Simulation summary

| formula | symmetry | case | experiment | functional | remark | result |
|---|---|---|---|---|---|---|
| Hf3Ti3In2 | Pmm2 | - | - | DFT (PBEsol) | - | calculated Eg 0.00 eV |
| TiV6Mn2(100) surface | C2/m, No. 12 | 8.8-Å-thick slab | - | DFT (r2SCAN) | - | average nearest-neighbour interatomic distance 2.409 Å; vertical distance between the film's topmost and bottommost nuclei 7.465 Å; min. internuclear distance 2.225 Å |
| Zr3Co2Sn3 | P-62m, No. 189 | - | - | PBEsol+DMFT | - | maximum PM-phase persistent d-shell moment 0.283 Bohr magnetons; largest instantaneous d-electron local moment 1.460 Bohr magnetons; quasi-particle mass in units of the bare band mass 1.280 |
| WMnPd14 | P4/mmm | neutral Pd vacancy (site 2 of 5), 32-atom cell, from the pure elements | - | DFT (r2SCAN) | - | E_f 1.47 eV |
| stannite Cu2HgSnSe4 | I-42m | Hf substituting for Sn, 1 in 4 | undoped Cu2HgSnSe4 (stannite, I-42m): band gap 0.17 eV (300 K, direct) | r2SCAN0 | - | calculated largest energy gap near the Fermi level 1.419 eV; calculated HOMO-LUMO gap 1.419 eV |
| Sc4GeTe3 | Cmmm, No. 65 | I-on-Te substitution (site 2 of 2), 1 out of 12 | - | DFT (r2SCAN) | - | lattice constant a 8.291 Å; length of lattice vector b 11.64 Å; unit-cell parameter c 4.078 Å; average nearest-neighbor distance at the 6-coordinate dopant site 3.034 Å; volume change per atom 0.486 % |
| VRuCoGa(110) surface | P4mm, No. 99 | 6.3-Å-thick slab | - | DFT (PBEsol) | - | average DOS within approximately ±0.2 eV of the Fermi level 0.740 states/eV per atom; highest spin magnetic moment among all atomic sites 0.000 Bohr magnetons |
| AgGaP2Se5S | P1, No. 1 | - | - | r2SCAN+D3(BJ) | - | E_f -0.30 eV per atom |
| ordered AuCuAl0.5In1.5Te4 | C2, No. 5 | - | - | vdW-DF3-opt2 | doubtful: it includes the strain energy of another functional's geometry | E_f -0.18 eV per atom |
| CaV2O4 | I41/amd, No. 141 | Cr-on-vanadium substitution, 1 out of 8 | - | DFT (PBEsol) | doubtful: the moment doesn't fit the electron count, so bands are partly filled on this k-mesh | average DOS within approximately ±0.4 eV of the Fermi level 0.706 states/eV per atom; spin polarisation near the Fermi level -4.02 %; net μ_spin per cell 1.137 Bohr magnetons; highest spin magnetic moment among all atomic sites 2.456 Bohr magnetons |
| Zr5N2 | P-1 | neutral N vacancy, 28-atom cell, N-rich | - | hybrid DFT (HSE06) | doubtful: it includes the strain energy of another functional's geometry | E_f 4.02 eV |
| Pt6Al7InSi | P1, No. 1 | - | - | MACE-MPA-0 (machine-learned potential) | - | E_f -0.85 eV per atom |
| CaGe2O5 | Pbam | Au substituting for Ge (6-fold site), 1 in 8 | - | r2SCAN+D3(BJ)-ATM | - | calculated HOMO-LUMO gap 0.588 eV |
| AlVO4 | F-43m | Ge substituting for Al, 25% Ge | - | r2SCAN+rVV10 | - | calculated largest energy gap near the Fermi level 3.452 eV; calculated HOMO-LUMO gap 0.000 eV |
| Ba2Y2O5(010) surface | C2/m, No. 12 | 8.5-Å-thick slab | - | hybrid DFT (HSE06) | - | EA 0.80 eV |
| Mg2CuTeO6 | P1 | - | - | DFT (r2SCAN) | - | highest spin magnetic moment among all atomic sites 0.697 Bohr magnetons |
| RuNiCu | P3m1 | - | - | DFT (r2SCAN) | - | lattice constant a 2.589 Å; unit-cell parameter c 6.221 Å |
| V2IrC | R3m, No. 160 | - | - | SevenNet-0 (machine-learned potential) | - | elastic stiffness c44 58.41 GPa; ν (Hill average) 0.391; longitudinal sound speed in the polycrystalline material 6.063 km s⁻¹; transverse elastic wave velocity in the polycrystal 2.567 km s⁻¹; elastic-constant Debye temperature TD 378.4 K |
| ScIrSn | P4/nmm | Zr substituting for Sc, 1 in 8 | - | LAK | doubtful: the average over energy may be far from the value at the Fermi level itself, and can even change the other way | average DOS within approximately ±0.4 eV of the Fermi level 0.353 states/eV per atom |
| A15 triniobium aluminide | Pm-3n, No. 223 | - | - | SCAN | - | average DOS within approximately ±0.4 eV of the Fermi level 1.233 states/eV per atom |
| Bi4Ge3O12 (bismuth germanate) | I-43d, No. 220 | In-on-Ge substitution, 1 out of 6 | - | DFT-LDA | - | net μ_spin per cell 0.982 Bohr magnetons; highest spin magnetic moment among all atomic sites 0.053 Bohr magnetons |
| MgH4O2I2 | C2/m, No. 12 | S-on-I substitution, 1 out of 6 | - | r2SCAN+D3(BJ) | doubtful: it includes the strain energy of another functional's geometry | substitution energy E_sub 2.16 eV |
| GeSb4Se7 | P-3m1, No. 164 | Br-on-Se substitution (site 3 of 4), 1 out of 28 | - | hybrid DFT (HSE06) | doubtful: it includes the strain energy of another functional's geometry | substitution energy E_sub 0.24 eV |
| Pd6Ga8Al | R-3, No. 148 | neutral Ga self-interstitial, 30-atom simulation cell | - | vdW-DF-cx | - | average DOS within approximately ±0.4 eV of the Fermi level 0.258 states/eV per atom |